Within DFT (r2SCAN), tetragonal Ba2CuAu3Al4 (P-4m2, tetragonal) is found to have an absorption cross section per unit volume of a small sphere in water from 400 to 700 nm of 25 μm²/μm³ and an absorption cross section per unit volume of a small sphere in water from 700 to 1350 nm of 4.8 μm²/μm³.
tetragonal Ba2Rh3PdSb4 (P-4m2, tetragonal) was studied in DFT (r2SCAN), where its absorption cross section per unit volume of a small sphere in water from 400 to 700 nm equals 28 μm²/μm³ and its absorption cross section per unit volume of a small sphere in water from 700 to 1350 nm equals 8.2 μm²/μm³.
monoclinic Pd5Cu2Au5 (C2/m, monoclinic) was studied in DFT (r2SCAN), where its absorption cross section per unit volume of a small sphere in water from 400 to 700 nm equals 20 μm²/μm³ and its absorption cross section per unit volume of a small sphere in water from 700 to 1350 nm equals 5.0 μm²/μm³.
Within DFT (r2SCAN), hexagonal SrGaSi (P-6m2, hexagonal) is found to have an absorption cross section per unit volume of a small sphere in water from 400 to 700 nm of 12 μm²/μm³ and an absorption cross section per unit volume of a small sphere in water from 700 to 1350 nm of 11 μm²/μm³.
Within DFT (r2SCAN), Pd2AuZn5 (I4/mmm) is found to have an absorption cross section per unit volume of a small sphere in water from 400 to 700 nm of 25 μm²/μm³ and an absorption cross section per unit volume of a small sphere in water from 700 to 1350 nm of 1.5 μm²/μm³.
Within DFT (r2SCAN), tetragonal GdMo2Al4 (I4/mmm, tetragonal) is found to have an absorption cross section per unit volume of a small sphere in water from 400 to 700 nm of 15 μm²/μm³ and an absorption cross section per unit volume of a small sphere in water from 700 to 1350 nm of 5.5 μm²/μm³.
orthorhombic YbCoGe2 (Cmcm, orthorhombic) was studied in DFT (r2SCAN), where its absorption cross section per unit volume of a small sphere in water from 400 to 700 nm equals 19 μm²/μm³ and its absorption cross section per unit volume of a small sphere in water from 700 to 1350 nm equals 7.8 μm²/μm³.
Within DFT (r2SCAN), hexagonal RhSn (P6/mmm, hexagonal) is found to have an absorption cross section per unit volume of a small sphere in water from 400 to 700 nm of 19 μm²/μm³ and an absorption cross section per unit volume of a small sphere in water from 700 to 1350 nm of 2.2 μm²/μm³.